First-principles data

TaWSi2C4 (P2221), 2 + 2 superlattice; GGA-PBEsol; average nearest-neighbor distance around Ta (CN = 4): 2.083 angstrom